Relaxed structures from a DFT study of Mo-Si divacancy in MoSi2 (I4/mmm)

They can include metastable forms and reference structures, such as a clean host or a free molecule. Learned potentials proposed many of the starting structures, and made any amorphous part.

A periodic cell (Mo99Si199), relaxed in r2SCAN:
298
Lattice="0 0 15.6363 0 -16.0089 0 16.0089 0 0" pbc="T T T"
Mo 0 -15.992 0.001
Mo 3.185 -12.807 0.001
Mo 6.388 -12.807 -0.001
Mo 9.621 -12.807 -0.001
Mo 12.824 -12.807 0
Mo 0 -9.622 0.001
Mo 3.205 -9.602 -0.001
Mo 12.804 -9.602 -0.001
Mo 0 -6.419 -0.001
Mo 0 -3.186 -0.001
Mo 3.205 -0.003 -0.001
Mo 12.804 -0.003 -0.001
Si 1.631 -14.438 1.29
Si 4.793 -14.406 1.299
Si 8.005 -14.405 1.288
Si 11.216 -14.406 1.299
Si 14.378 -14.438 1.29
Si 1.631 -11.176 1.29
Si 4.793 -11.208 1.299
Si 8.005 -11.208 1.288
Si 11.216 -11.208 1.299
Si 14.377 -11.175 1.29
Si 1.599 -8.014 1.299
Si 4.801 -8.006 1.285
Si 8.005 -8.005 1.286
Si 11.208 -8.006 1.285
Si 14.41 -8.014 1.299
Si 1.599 -4.802 1.288
Si 4.802 -4.802 1.286
Si 8.005 -4.802 1.287
Si 11.207 -4.802 1.286
Si 14.41 -4.802 1.288
Si 1.599 -1.591 1.299
Si 4.801 -1.599 1.285
Si 8.005 -1.599 1.286
Si 11.208 -1.599 1.284
Si 14.41 -1.591 1.299
Si 6.402 -16.006 2.618
Si 9.607 -16.006 2.618
Si 0 -15.917 2.617
Si 3.11 -12.807 2.617
Si 6.394 -12.807 2.622
Si 9.615 -12.807 2.622
Si 12.899 -12.807 2.617
Si 0 -9.697 2.617
Si 3.206 -9.601 2.621
Si 6.402 -9.608 2.618
Si 9.607 -9.608 2.618
Si 12.803 -9.601 2.621
Si 0 -6.413 2.622
Si 3.199 -6.404 2.618
Si 6.402 -6.405 2.619
Si 9.607 -6.405 2.619
Si 12.81 -6.404 2.618
Si 0 -3.192 2.622
Si 3.199 -3.2 2.618
Si 6.402 -3.2 2.619
Si 9.607 -3.2 2.618
Si 12.81 -3.2 2.618
Si 3.206 -0.004 2.621
Si 12.803 -0.004 2.62
Mo 1.64 -14.447 3.928
Mo 4.812 -14.405 3.907
Mo 8.005 -14.406 3.906
Mo 11.197 -14.405 3.907
Mo 14.369 -14.447 3.928
Mo 1.64 -11.167 3.928
Mo 4.812 -11.208 3.907
Mo 8.005 -11.207 3.906
Mo 11.197 -11.208 3.907
Mo 14.369 -11.167 3.928
Mo 1.599 -7.995 3.907
Mo 4.804 -8.002 3.907
Mo 8.005 -8.005 3.908
Mo 11.205 -8.002 3.907
Mo 14.41 -7.995 3.907
Mo 1.6 -4.802 3.906
Mo 4.802 -4.802 3.908
Mo 8.005 -4.802 3.908
Mo 11.207 -4.802 3.907
Mo 14.409 -4.802 3.906
Mo 1.599 -1.61 3.907
Mo 4.804 -1.602 3.907
Mo 8.005 -1.6 3.908
Mo 11.205 -1.602 3.907
Mo 14.41 -1.61 3.907
Si 0 -12.807 5.058
Si 0 -15.999 5.191
Si 3.181 -15.988 5.192
Si 6.398 -16.004 5.195
Si 9.611 -16.004 5.195
Si 12.828 -15.988 5.191
Si 3.192 -12.807 5.191
Si 6.401 -12.807 5.197
Si 9.608 -12.807 5.197
Si 12.817 -12.807 5.191
Si 0 -9.614 5.191
Si 3.181 -9.626 5.192
Si 6.398 -9.61 5.195
Si 9.611 -9.61 5.195
Si 12.828 -9.626 5.192
Si 0 -6.406 5.197
Si 3.197 -6.409 5.195
Si 6.403 -6.404 5.197
Si 9.606 -6.404 5.197
Si 12.812 -6.409 5.195
Si 0 -3.199 5.196
Si 3.197 -3.196 5.195
Si 6.403 -3.201 5.197
Si 9.606 -3.201 5.197
Si 12.812 -3.196 5.195
Si 1.587 -14.393 6.513
Si 4.797 -14.407 6.525
Si 8.005 -14.407 6.526
Si 11.212 -14.407 6.525
Si 14.423 -14.393 6.513
Si 1.586 -11.22 6.513
Si 4.797 -11.207 6.525
Si 8.005 -11.206 6.526
Si 11.212 -11.207 6.525
Si 14.422 -11.22 6.513
Si 1.6 -8.009 6.525
Si 4.799 -8.008 6.525
Si 8.005 -8.007 6.526
Si 11.21 -8.008 6.525
Si 14.409 -8.009 6.525
Si 1.601 -4.802 6.526
Si 4.8 -4.802 6.526
Si 8.005 -4.802 6.528
Si 11.209 -4.802 6.526
Si 14.409 -4.802 6.526
Si 1.6 -1.595 6.525
Si 4.799 -1.597 6.525
Si 8.005 -1.598 6.526
Si 11.21 -1.597 6.524
Si 14.409 -1.595 6.525
Mo 0 -12.807 7.811
Mo 3.203 -12.807 7.826
Mo 6.404 -12.807 7.819
Mo 9.605 -12.807 7.819
Mo 12.806 -12.807 7.826
Mo 0 -9.604 7.826
Mo 3.204 -9.603 7.819
Mo 6.404 -9.605 7.817
Mo 9.605 -9.605 7.817
Mo 12.806 -9.603 7.819
Mo 0 -6.403 7.819
Mo 3.202 -6.403 7.817
Mo 6.404 -6.403 7.818
Mo 9.606 -6.403 7.818
Mo 12.807 -6.403 7.817
Mo 0 -3.201 7.819
Mo 3.202 -3.202 7.817
Mo 6.404 -3.201 7.818
Mo 9.606 -3.201 7.818
Mo 12.807 -3.202 7.817
Mo 0 -0.001 7.826
Mo 3.204 -0.001 7.819
Mo 6.404 0 7.817
Mo 9.605 0 7.817
Mo 12.806 -0.001 7.819
Si 1.601 -14.408 9.101
Si 4.799 -14.407 9.105
Si 8.005 -14.408 9.106
Si 11.21 -14.407 9.105
Si 14.408 -14.408 9.101
Si 1.601 -11.205 9.101
Si 4.799 -11.206 9.105
Si 8.005 -11.206 9.106
Si 11.21 -11.206 9.105
Si 14.408 -11.205 9.101
Si 1.601 -8.007 9.105
Si 4.8 -8.007 9.105
Si 8.005 -8.005 9.106
Si 11.209 -8.007 9.105
Si 14.408 -8.007 9.105
Si 1.601 -4.802 9.106
Si 4.802 -4.802 9.106
Si 8.005 -4.802 9.106
Si 11.207 -4.802 9.106
Si 14.408 -4.802 9.106
Si 1.601 -1.597 9.105
Si 4.8 -1.597 9.105
Si 8.005 -1.6 9.106
Si 11.209 -1.597 9.105
Si 14.408 -1.597 9.105
Si 3.2 -16.007 10.439
Si 12.809 -16.007 10.439
Si 0 -12.807 10.434
Si 3.204 -12.807 10.435
Si 6.403 -12.807 10.437
Si 9.606 -12.807 10.437
Si 12.805 -12.807 10.435
Si 0 -9.602 10.435
Si 3.2 -9.606 10.439
Si 6.402 -9.606 10.437
Si 9.607 -9.606 10.437
Si 12.809 -9.606 10.439
Si 0 -6.404 10.437
Si 3.201 -6.404 10.437
Si 6.402 -6.405 10.437
Si 9.607 -6.405 10.437
Si 12.808 -6.404 10.437
Si 0 -3.201 10.437
Si 3.201 -3.2 10.437
Si 6.402 -3.199 10.437
Si 9.607 -3.199 10.437
Si 12.808 -3.2 10.437
Si 0 -0.002 10.435
Si 6.402 0.002 10.437
Si 9.607 0.001 10.437
Mo 1.595 -14.401 11.733
Mo 4.802 -14.407 11.727
Mo 8.005 -14.407 11.728
Mo 11.207 -14.407 11.726
Mo 14.414 -14.401 11.733
Mo 1.595 -11.212 11.733
Mo 4.802 -11.206 11.727
Mo 8.005 -11.207 11.728
Mo 11.207 -11.206 11.726
Mo 14.414 -11.212 11.733
Mo 1.601 -8.005 11.726
Mo 4.801 -8.006 11.728
Mo 8.005 -8.004 11.726
Mo 11.208 -8.006 11.728
Mo 14.408 -8.005 11.726
Mo 1.6 -4.802 11.728
Mo 4.803 -4.802 11.726
Mo 8.005 -4.802 11.726
Mo 11.207 -4.802 11.726
Mo 14.409 -4.802 11.728
Mo 1.601 -1.599 11.726
Mo 4.801 -1.599 11.728
Mo 8.005 -1.6 11.726
Mo 11.208 -1.599 11.728
Mo 14.408 -1.599 11.726
Si 3.184 -15.99 13.023
Si 12.826 -15.99 13.023
Si 0 -12.807 13.002
Si 3.202 -12.807 13.02
Si 6.401 -12.807 13.016
Si 9.608 -12.807 13.016
Si 12.808 -12.807 13.02
Si 0 -9.605 13.02
Si 3.184 -9.623 13.023
Si 6.402 -9.605 13.016
Si 9.607 -9.605 13.016
Si 12.826 -9.623 13.023
Si 0 -6.406 13.016
Si 3.201 -6.404 13.016
Si 6.404 -6.403 13.015
Si 9.605 -6.403 13.015
Si 12.808 -6.404 13.016
Si 0 -3.198 13.016
Si 3.201 -3.2 13.016
Si 6.404 -3.201 13.015
Si 9.605 -3.201 13.015
Si 12.808 -3.2 13.016
Si 0 0.001 13.02
Si 6.402 0.001 13.016
Si 9.607 0.001 13.016
Si 4.797 -14.416 14.346
Si 8.005 -14.408 14.349
Si 11.212 -14.416 14.346
Si 4.797 -11.198 14.346
Si 8.005 -11.206 14.349
Si 11.212 -11.198 14.346
Si 1.609 -8.01 14.346
Si 4.804 -8.002 14.346
Si 8.005 -8.006 14.348
Si 11.205 -8.002 14.346
Si 14.4 -8.01 14.346
Si 1.601 -4.802 14.349
Si 4.8 -4.802 14.348
Si 8.005 -4.802 14.348
Si 11.209 -4.802 14.348
Si 14.408 -4.802 14.349
Si 1.609 -1.595 14.346
Si 4.804 -1.602 14.346
Si 8.005 -1.598 14.348
Si 11.205 -1.602 14.346
Si 14.4 -1.595 14.346
Si 1.545 -14.352 14.394
Si 14.466 -14.35 14.395
Si 1.544 -11.262 14.395
Si 14.466 -11.264 14.395
Mo 6.404 -9.605 15.633
Mo 9.605 -9.605 15.633
Mo 3.202 -6.403 15.633
Mo 6.404 -6.403 15.634
Mo 9.605 -6.402 15.634
Mo 12.807 -6.403 15.633
Mo 3.202 -3.202 15.633
Mo 6.404 -3.202 15.634
Mo 9.605 -3.202 15.634
Mo 12.807 -3.202 15.633
Mo 6.404 0 15.633
Mo 9.605 0 15.633

A periodic cell (Mo99Si199), relaxed in r2SCAN:
298
Lattice="0 0 15.6363 0 -16.0089 0 16.0089 0 0" pbc="T T T"
Mo 6.409 -16.005 0.001
Mo 6.411 -12.807 0.002
Mo 9.621 -12.806 0.001
Mo 12.809 -12.806 0.002
Mo 3.266 -12.747 0.044
Mo -0.001 -9.607 0.002
Mo 3.201 -9.587 -0.001
Mo 6.408 -9.604 0
Mo 9.604 -9.607 0
Mo 12.808 -9.606 -0.001
Mo -0.001 -6.419 0.001
Mo 3.201 -6.397 0
Mo 6.403 -6.402 0
Mo 9.605 -6.403 -0.001
Mo 12.809 -6.402 0
Mo 0.001 -3.209 0.002
Mo 3.198 -3.207 0.001
Mo 6.402 -3.2 0
Mo 9.604 -3.201 0
Mo 12.806 -3.205 0
Mo 15.949 -0.064 0.044
Mo 3.228 -0.025 0.03
Mo 9.6 0.001 0
Mo 12.789 0.001 -0.001
Si 1.547 -14.354 1.117
Si 14.465 -14.375 1.25
Si 1.568 -11.263 1.25
Si 4.787 -14.408 1.295
Si 8.002 -14.406 1.288
Si 11.216 -14.414 1.291
Si 14.466 -11.264 1.253
Si 4.787 -11.211 1.289
Si 8.002 -11.209 1.287
Si 11.217 -11.203 1.29
Si 1.608 -8.013 1.291
Si 4.796 -8.011 1.285
Si 8.004 -8.006 1.287
Si 11.215 -8.013 1.284
Si 14.405 -8.015 1.29
Si 1.599 -4.8 1.288
Si 4.797 -4.797 1.287
Si 8.002 -4.8 1.287
Si 11.209 -4.802 1.287
Si 14.411 -4.8 1.287
Si 1.602 -1.585 1.295
Si 4.778 -1.576 1.285
Si 7.999 -1.595 1.287
Si 11.213 -1.594 1.285
Si 14.414 -1.585 1.289
Si 0.015 -16.002 2.606
Si 3.172 -15.979 2.601
Si 6.397 -16.006 2.617
Si 12.825 -15.996 2.61
Si 0.014 -12.821 2.615
Si 3.195 -12.822 2.606
Si 6.398 -12.807 2.619
Si 9.609 -12.807 2.618
Si 12.812 -12.81 2.609
Si 0.003 -9.61 2.609
Si 3.189 -9.623 2.61
Si 6.401 -9.607 2.616
Si 9.607 -9.606 2.617
Si 12.827 -9.625 2.609
Si 0.001 -6.407 2.618
Si 3.201 -6.403 2.617
Si 6.401 -6.403 2.617
Si 9.606 -6.404 2.617
Si 12.809 -6.404 2.617
Si 0 -3.196 2.619
Si 3.199 -3.195 2.617
Si 6.398 -3.196 2.616
Si 9.605 -3.199 2.617
Si 12.809 -3.199 2.616
Si 9.605 0.001 2.617
Mo 1.596 -14.403 3.892
Mo 4.81 -14.408 3.922
Mo 8.008 -14.407 3.91
Mo 11.207 -14.408 3.912
Mo 14.411 -14.401 3.905
Mo 1.594 -11.209 3.905
Mo 4.808 -11.199 3.916
Mo 8.008 -11.204 3.91
Mo 11.207 -11.205 3.911
Mo 14.412 -11.21 3.904
Mo 1.601 -8.004 3.912
Mo 4.803 -8.004 3.908
Mo 8.006 -8.003 3.909
Mo 11.209 -8.006 3.907
Mo 14.408 -8.005 3.911
Mo 1.6 -4.805 3.91
Mo 4.803 -4.803 3.91
Mo 8.005 -4.802 3.909
Mo 11.205 -4.803 3.909
Mo 14.406 -4.805 3.91
Mo 1.601 -1.608 3.922
Mo 4.804 -1.602 3.911
Mo 8.005 -1.601 3.91
Mo 11.206 -1.6 3.908
Mo 14.401 -1.606 3.916
Si 0.002 -12.809 5.186
Si 3.208 -12.807 5.193
Si 6.403 -12.807 5.199
Si 9.606 -12.807 5.198
Si 12.805 -12.808 5.197
Si 0.001 -9.602 5.197
Si 3.201 -9.607 5.194
Si 6.402 -9.606 5.198
Si 9.607 -9.606 5.197
Si 12.81 -9.608 5.195
Si 0 -6.404 5.198
Si 3.201 -6.404 5.197
Si 6.402 -6.403 5.197
Si 9.607 -6.404 5.197
Si 12.808 -6.404 5.197
Si 0 -3.2 5.199
Si 3.201 -3.199 5.198
Si 6.4 -3.198 5.197
Si 9.606 -3.2 5.197
Si 12.808 -3.2 5.198
Si 0.001 -0.006 5.193
Si 3.201 0.001 5.191
Si 6.401 0.002 5.198
Si 9.606 0.001 5.197
Si 12.809 0.002 5.194
Si 1.602 -14.409 6.522
Si 4.802 -14.408 6.528
Si 8.004 -14.408 6.529
Si 11.207 -14.409 6.528
Si 14.409 -14.41 6.525
Si 1.603 -11.207 6.525
Si 4.802 -11.205 6.528
Si 8.004 -11.206 6.529
Si 11.207 -11.206 6.529
Si 14.41 -11.207 6.525
Si 1.602 -8.005 6.528
Si 4.802 -8.004 6.528
Si 8.004 -8.004 6.529
Si 11.207 -8.005 6.529
Si 14.408 -8.005 6.529
Si 1.601 -4.801 6.529
Si 4.802 -4.801 6.529
Si 8.003 -4.801 6.529
Si 11.206 -4.802 6.529
Si 14.408 -4.802 6.529
Si 1.601 -1.599 6.528
Si 4.801 -1.599 6.528
Si 8.003 -1.599 6.529
Si 11.206 -1.6 6.528
Si 14.407 -1.6 6.528
Mo 3.203 -12.803 7.808
Mo 6.406 -12.805 7.818
Mo 9.606 -12.806 7.818
Mo 12.807 -12.806 7.815
Mo 16.005 -12.803 7.805
Mo -0.001 -9.605 7.815
Mo 3.203 -9.601 7.816
Mo 6.405 -9.603 7.819
Mo 9.606 -9.604 7.819
Mo 12.806 -9.604 7.818
Mo 0 -6.404 7.818
Mo 3.202 -6.403 7.818
Mo 6.404 -6.403 7.819
Mo 9.605 -6.403 7.82
Mo 12.806 -6.404 7.819
Mo 3.202 -3.204 7.819
Mo 6.404 -3.201 7.819
Mo 9.605 -3.201 7.819
Mo 12.805 -3.202 7.819
Mo 16.007 -3.204 7.818
Mo 3.205 -0.003 7.81
Mo 6.406 0 7.819
Mo 9.605 0 7.818
Mo 12.803 0 7.816
Mo 16.005 -0.001 7.808
Si 1.602 -14.408 9.101
Si 4.796 -14.407 9.109
Si 8.002 -14.407 9.11
Si 11.208 -14.409 9.109
Si 14.412 -14.409 9.107
Si 1.602 -11.21 9.107
Si 4.799 -11.207 9.109
Si 8.003 -11.206 9.11
Si 11.209 -11.207 9.109
Si 14.41 -11.208 9.107
Si 1.602 -8.006 9.109
Si 4.801 -8.005 9.111
Si 8.002 -8.006 9.111
Si 11.208 -8.006 9.111
Si 14.409 -8.006 9.109
Si 1.601 -4.799 9.11
Si 4.8 -4.799 9.111
Si 8.002 -4.8 9.111
Si 11.208 -4.8 9.111
Si 14.409 -4.8 9.11
Si 1.6 -1.593 9.109
Si 4.798 -1.596 9.111
Si 8.002 -1.598 9.111
Si 11.207 -1.599 9.111
Si 14.41 -1.596 9.109
Si 3.2 -16.007 10.443
Si 6.395 -16.003 10.444
Si 9.605 -16.006 10.441
Si 12.813 -16.005 10.443
Si 0 -12.807 10.438
Si 3.206 -12.8 10.445
Si 6.397 -12.809 10.443
Si 9.605 -12.808 10.44
Si 12.807 -12.812 10.437
Si 0.005 -9.605 10.437
Si 3.198 -9.611 10.443
Si 6.393 -9.614 10.444
Si 9.606 -9.608 10.441
Si 12.817 -9.614 10.445
Si 0.002 -6.403 10.44
Si 3.199 -6.403 10.441
Si 6.399 -6.404 10.442
Si 9.606 -6.404 10.441
Si 12.81 -6.404 10.441
Si 0.002 -3.195 10.443
Si 3.196 -3.193 10.444
Si 6.393 -3.191 10.444
Si 9.606 -3.196 10.442
Si 12.817 -3.191 10.444
Si 16.002 -0.004 10.445
Mo 1.597 -14.403 11.64
Mo 4.808 -14.404 11.719
Mo 8.006 -14.406 11.728
Mo 11.203 -14.407 11.725
Mo 14.399 -14.398 11.716
Mo 1.592 -11.197 11.716
Mo 4.799 -11.206 11.726
Mo 8.006 -11.206 11.727
Mo 11.208 -11.207 11.725
Mo 14.417 -11.215 11.727
Mo 1.601 -8.001 11.725
Mo 4.8 -8.004 11.729
Mo 8.004 -8.004 11.727
Mo 11.209 -8.007 11.73
Mo 14.41 -8.006 11.725
Mo 1.599 -4.804 11.728
Mo 4.801 -4.801 11.728
Mo 8.003 -4.801 11.728
Mo 11.207 -4.802 11.727
Mo 14.409 -4.803 11.727
Mo 1.598 -1.606 11.719
Mo 4.796 -1.594 11.73
Mo 8.003 -1.599 11.728
Mo 11.207 -1.598 11.729
Mo 14.408 -1.597 11.726
Si 6.381 -15.995 13.024
Si 9.605 -16.005 13.02
Si 12.842 -15.983 13.029
Si 0.079 -12.886 13.025
Si 6.38 -12.813 13.022
Si 9.608 -12.808 13.019
Si 12.825 -12.816 13.026
Si 0.01 -9.623 13.026
Si 3.176 -9.64 13.029
Si 6.398 -9.609 13.019
Si 9.608 -9.609 13.019
Si 12.833 -9.631 13.027
Si 0.002 -6.406 13.019
Si 3.198 -6.403 13.02
Si 6.399 -6.403 13.019
Si 9.606 -6.404 13.018
Si 12.811 -6.405 13.019
Si 0.007 -3.178 13.022
Si 3.189 -3.179 13.024
Si 6.396 -3.194 13.02
Si 9.605 -3.197 13.019
Si 12.812 -3.196 13.019
Si 0.114 -15.877 13.089
Si 3.094 -15.9 13.06
Si 3.07 -12.92 13.089
Si 7.997 -14.403 14.348
Si 11.22 -14.412 14.343
Si 4.785 -11.21 14.333
Si 8.001 -11.211 14.346
Si 11.221 -11.205 14.342
Si 1.605 -8.018 14.343
Si 4.793 -8.013 14.347
Si 8.003 -8.008 14.347
Si 11.215 -8.012 14.348
Si 14.407 -8.019 14.342
Si 1.597 -4.795 14.348
Si 4.794 -4.796 14.346
Si 8.002 -4.799 14.347
Si 11.21 -4.801 14.347
Si 14.414 -4.798 14.346
Si 4.784 -1.582 14.344
Si 7.998 -1.592 14.346
Si 11.215 -1.591 14.347
Si 14.412 -1.583 14.333
Si 4.74 -14.401 14.356
Si 14.514 -14.354 14.39
Si 1.548 -11.311 14.39
Si 14.498 -11.296 14.372
Si 1.595 -1.537 14.356

A periodic cell (Mo99Si199), relaxed in r2SCAN:
298
Lattice="0 0 15.6363 0 -16.0089 0 16.0089 0 0" pbc="T T T"
Mo 6.412 -16.002 0.007
Mo 9.606 -16.004 0.004
Mo 12.8 -16.002 0.007
Mo 6.412 -12.801 0.001
Mo 9.606 -12.802 0.001
Mo 12.8 -12.801 0.001
Mo 3.223 -9.571 0.011
Mo 6.415 -9.595 0.006
Mo 9.606 -9.601 0.007
Mo 12.797 -9.595 0.006
Mo 15.989 -9.571 0.011
Mo -0.001 -6.404 0.007
Mo 3.204 -6.404 0.007
Mo 6.404 -6.396 0.007
Mo 9.606 -6.398 0.005
Mo 12.808 -6.396 0.007
Mo 0.003 -3.187 0.006
Mo 3.2 -3.187 0.006
Mo 6.401 -3.198 0.003
Mo 9.606 -3.197 0.005
Mo 12.811 -3.198 0.003
Mo 3.219 -0.002 0.018
Mo 15.993 -0.002 0.018
Si 1.601 -11.491 1.101
Si 1.601 -14.407 1.252
Si 8.003 -14.409 1.294
Si 11.209 -14.409 1.294
Si 4.768 -14.347 1.273
Si 14.444 -14.347 1.273
Si 4.729 -11.276 1.251
Si 14.483 -11.276 1.251
Si 8.003 -11.196 1.296
Si 11.209 -11.197 1.296
Si 1.602 -8.012 1.307
Si 4.816 -7.999 1.303
Si 8.005 -7.999 1.295
Si 11.206 -7.999 1.295
Si 14.396 -7.999 1.303
Si 1.602 -4.794 1.292
Si 4.802 -4.793 1.293
Si 8.003 -4.795 1.292
Si 11.209 -4.795 1.292
Si 14.41 -4.793 1.292
Si 1.602 -1.58 1.297
Si 4.798 -1.573 1.29
Si 7.998 -1.591 1.288
Si 11.213 -1.591 1.288
Si 14.414 -1.573 1.29
Si 0.002 -15.995 2.607
Si 3.201 -15.995 2.606
Si 6.391 -15.99 2.615
Si 12.821 -15.99 2.615
Si 3.229 -12.798 2.615
Si 6.409 -12.799 2.618
Si 9.606 -12.803 2.623
Si 12.803 -12.799 2.618
Si 15.983 -12.799 2.615
Si 0.014 -9.624 2.604
Si 3.189 -9.624 2.604
Si 6.383 -9.623 2.614
Si 9.606 -9.6 2.625
Si 12.829 -9.623 2.614
Si 0.001 -6.403 2.625
Si 3.202 -6.403 2.625
Si 6.404 -6.399 2.626
Si 9.606 -6.398 2.625
Si 12.808 -6.399 2.626
Si -0.001 -3.192 2.623
Si 3.204 -3.192 2.623
Si 6.402 -3.195 2.621
Si 9.606 -3.196 2.622
Si 12.809 -3.195 2.621
Si 9.606 0.002 2.622
Mo 1.601 -14.393 3.874
Mo 4.809 -14.403 3.917
Mo 8.008 -14.403 3.915
Mo 11.204 -14.403 3.915
Mo 14.403 -14.403 3.917
Mo 1.601 -11.225 3.888
Mo 4.804 -11.207 3.919
Mo 8.007 -11.202 3.917
Mo 11.205 -11.202 3.917
Mo 14.408 -11.207 3.919
Mo 1.601 -8.005 3.92
Mo 4.802 -8.005 3.917
Mo 8.004 -8.002 3.914
Mo 11.208 -8.002 3.914
Mo 14.41 -8.005 3.917
Mo 1.601 -4.801 3.913
Mo 4.803 -4.801 3.914
Mo 8.005 -4.799 3.915
Mo 11.207 -4.799 3.915
Mo 14.409 -4.801 3.914
Mo 1.601 -1.595 3.918
Mo 4.808 -1.599 3.916
Mo 8.005 -1.597 3.911
Mo 11.207 -1.597 3.911
Mo 14.404 -1.599 3.916
Si 3.206 -16.007 5.193
Si 6.406 -16.006 5.199
Si 9.606 -16.007 5.2
Si 12.806 -16.006 5.199
Si 16.006 -16.007 5.193
Si 3.207 -12.808 5.188
Si 6.413 -12.805 5.204
Si 9.606 -12.804 5.202
Si 12.799 -12.805 5.204
Si 16.005 -12.808 5.188
Si 0.004 -9.607 5.196
Si 3.199 -9.607 5.196
Si 6.403 -9.604 5.201
Si 9.606 -9.601 5.202
Si 12.809 -9.604 5.201
Si 0.002 -6.404 5.203
Si 3.201 -6.404 5.203
Si 6.402 -6.403 5.202
Si 9.606 -6.403 5.201
Si 12.81 -6.403 5.202
Si 0.001 -3.197 5.201
Si 3.202 -3.197 5.201
Si 6.403 -3.198 5.2
Si 9.606 -3.198 5.2
Si 12.809 -3.198 5.2
Si 1.602 -14.411 6.527
Si 4.804 -14.409 6.528
Si 8.007 -14.409 6.532
Si 11.205 -14.409 6.532
Si 14.408 -14.409 6.528
Si 1.602 -11.208 6.521
Si 4.804 -11.204 6.53
Si 8.006 -11.201 6.534
Si 11.206 -11.201 6.534
Si 14.408 -11.204 6.53
Si 1.601 -8.009 6.535
Si 4.802 -8.005 6.535
Si 8.004 -8.001 6.534
Si 11.208 -8.001 6.534
Si 14.41 -8.005 6.535
Si 1.601 -4.801 6.534
Si 4.802 -4.801 6.534
Si 8.004 -4.801 6.533
Si 11.208 -4.801 6.533
Si 14.41 -4.801 6.534
Si 1.602 -1.598 6.528
Si 4.805 -1.601 6.53
Si 8.006 -1.601 6.53
Si 11.206 -1.601 6.53
Si 14.407 -1.601 6.53
Mo 0.001 -12.804 7.814
Mo 3.202 -12.804 7.814
Mo 6.405 -12.804 7.821
Mo 9.606 -12.804 7.823
Mo 12.807 -12.804 7.821
Mo 0.003 -9.613 7.83
Mo 3.2 -9.613 7.83
Mo 6.404 -9.604 7.826
Mo 9.606 -9.602 7.825
Mo 12.808 -9.604 7.826
Mo 0.002 -6.407 7.825
Mo 3.201 -6.407 7.825
Mo 6.403 -6.403 7.825
Mo 9.606 -6.401 7.825
Mo 12.809 -6.403 7.825
Mo 0.001 -3.203 7.822
Mo 3.202 -3.203 7.822
Mo 6.405 -3.202 7.822
Mo 9.606 -3.202 7.822
Mo 12.807 -3.202 7.822
Mo 3.207 -0.003 7.808
Mo 6.41 -0.001 7.819
Mo 9.606 -0.001 7.821
Mo 12.802 -0.001 7.819
Mo 16.005 -0.003 7.808
Si 1.602 -14.426 9.1
Si 4.81 -14.418 9.102
Si 8.006 -14.41 9.11
Si 11.206 -14.41 9.11
Si 14.402 -14.418 9.102
Si 1.601 -11.21 9.116
Si 4.808 -11.207 9.114
Si 8.006 -11.204 9.112
Si 11.206 -11.204 9.112
Si 14.404 -11.207 9.114
Si 1.601 -8.007 9.117
Si 4.801 -8.007 9.116
Si 8.005 -8.001 9.115
Si 11.207 -8.001 9.115
Si 14.411 -8.007 9.116
Si 1.602 -4.8 9.115
Si 4.801 -4.8 9.114
Si 8.003 -4.799 9.114
Si 11.209 -4.799 9.114
Si 14.411 -4.8 9.114
Si 1.602 -1.599 9.109
Si 4.802 -1.599 9.11
Si 8.006 -1.603 9.111
Si 11.206 -1.603 9.111
Si 14.41 -1.599 9.11
Si 3.211 -12.826 10.422
Si 6.413 -12.811 10.439
Si 9.606 -12.808 10.444
Si 12.799 -12.811 10.439
Si 16.001 -12.826 10.422
Si 6.406 -9.602 10.448
Si 9.606 -9.603 10.446
Si 12.806 -9.602 10.448
Si 0.003 -6.403 10.447
Si 3.2 -6.403 10.447
Si 6.401 -6.4 10.446
Si 9.606 -6.401 10.446
Si 12.811 -6.4 10.446
Si 0.003 -3.193 10.447
Si 3.2 -3.193 10.447
Si 6.394 -3.191 10.448
Si 9.606 -3.198 10.446
Si 12.817 -3.191 10.448
Si 0.002 -0.007 10.439
Si 3.201 -0.007 10.439
Si 6.415 -0.011 10.439
Si 9.606 0 10.443
Si 12.797 -0.01 10.439
Si 0.006 -9.619 10.457
Si 3.197 -9.619 10.457
Mo 1.601 -14.42 11.642
Mo 4.83 -14.413 11.708
Mo 8.01 -14.408 11.728
Mo 11.202 -14.408 11.728
Mo 14.382 -14.413 11.708
Mo 4.796 -11.22 11.75
Mo 8.004 -11.203 11.73
Mo 11.208 -11.203 11.73
Mo 14.416 -11.22 11.75
Mo 1.601 -8.017 11.734
Mo 4.803 -8.007 11.733
Mo 8.004 -8.002 11.734
Mo 11.208 -8.002 11.734
Mo 14.409 -8.007 11.733
Mo 1.601 -4.805 11.735
Mo 4.801 -4.801 11.734
Mo 8.004 -4.799 11.732
Mo 11.208 -4.799 11.732
Mo 14.411 -4.801 11.734
Mo 1.601 -1.602 11.726
Mo 4.803 -1.594 11.728
Mo 8.005 -1.598 11.733
Mo 11.207 -1.598 11.733
Mo 14.409 -1.594 11.728
Mo 1.601 -11.254 11.798
Si 6.38 -15.994 13.03
Si 12.832 -15.994 13.03
Si 3.308 -12.891 12.95
Si 15.904 -12.891 12.95
Si 6.413 -12.821 13.032
Si 9.606 -12.809 13.021
Si 12.799 -12.82 13.032
Si 3.213 -9.609 13.042
Si 6.399 -9.612 13.032
Si 9.606 -9.599 13.023
Si 12.813 -9.612 13.032
Si 15.999 -9.609 13.042
Si -0.001 -6.398 13.023
Si 3.204 -6.398 13.023
Si 6.404 -6.398 13.024
Si 9.606 -6.398 13.024
Si 12.808 -6.398 13.024
Si 0.005 -3.176 13.023
Si 3.198 -3.176 13.023
Si 6.399 -3.193 13.024
Si 9.606 -3.197 13.024
Si 12.813 -3.193 13.024
Si 9.606 0.001 13.023
Si 0.099 -15.886 13.074
Si 3.104 -15.886 13.074
Si 8.008 -11.195 14.35
Si 11.204 -11.195 14.35
Si 1.602 -1.556 14.344
Si 4.792 -1.572 14.346
Si 14.42 -1.572 14.346
Si 4.719 -14.364 14.407
Si 8 -14.415 14.35
Si 11.211 -14.414 14.35
Si 14.492 -14.364 14.407
Si 4.806 -11.203 14.4
Si 14.406 -11.203 14.4
Si 1.601 -11.062 14.403
Si 1.601 -7.992 14.355
Si 4.81 -8.002 14.355
Si 8.001 -8.003 14.358
Si 11.211 -8.003 14.358
Si 14.402 -8.002 14.355
Si 1.602 -4.791 14.354
Si 4.798 -4.791 14.354
Si 8.003 -4.794 14.354
Si 11.209 -4.794 14.354
Si 14.413 -4.791 14.354
Si 7.999 -1.591 14.355
Si 11.213 -1.591 14.355
Mo 1.601 -13.49 14.567
